Calculated properties

Within HSE06, monoclinic AgCdGaTe2Se (Cc) is found to have a mixing energy relative to AgCdGaTe3 and AgCdGaSe3 in the Cc structure of -1.968 meV per atom.